CeYO2Te [I4mm] | r2SCAN | VB effective density of states at 300 K: 9.7e+20 cm⁻³ | energy separation to the next valence band of the same spin: 1.18 eV | absolute VBM↑–VBM↓ separation: 1.24 eV
Cs2SrU3S8 [R3m] | r2SCAN+rVV10 | VB effective density of states at 300 K: 3.5e+20 cm⁻³ | energy separation to the next valence band of the same spin: 0.00 eV | absolute VBM↑–VBM↓ separation: 1.76 eV
jokokuite (MnSO<sub>4</sub>·5H<sub>2</sub>O) | r2SCAN+U+rVV10 | VB effective density of states at 300 K: 5.2e+20 cm⁻³ | energy separation to the next valence band of the same spin: 0.25 eV | absolute VBM↑–VBM↓ separation: 1.85 eV
CaEuO<sub>2</sub>H<sub>2</sub>Cl<sub>2</sub> [P3m1, No. 156] | r2SCAN | VB effective density of states at 300 K: 1.4e+21 cm⁻³ | energy separation to the next valence band of the same spin: 0.01 eV
VScNaBr<sub>6</sub> [P-31c, No. 163] | r2SCAN+U+rVV10 | VB effective density of states at 300 K: 9.7e+20 cm⁻³ | energy separation to the next valence band of the same spin: 0.00 eV | absolute VBM↑–VBM↓ separation: 1.45 eV
KYbO2 [P63/mmc] | r2SCAN | VB effective density of states at 300 K: 2.6e+20 cm⁻³ | energy separation to the next valence band of the same spin: 0.00 eV | absolute VBM↑–VBM↓ separation: 0.49 eV
Al3Cl12NaNi [No. 14] | r2SCAN+U+rVV10 | VB effective density of states at 300 K: 5e+20 cm⁻³ | energy separation to the next valence band of the same spin: 0.00 eV | absolute VBM↑–VBM↓ separation: 0.16 eV
CrZn<sub>2</sub>CsBr<sub>8</sub> [R-3, No. 148] | r2SCAN+U+rVV10 | VB effective density of states at 300 K: 6.2e+20 cm⁻³ | energy separation to the next valence band of the same spin: 0.00 eV | absolute VBM↑–VBM↓ separation: 0.00 eV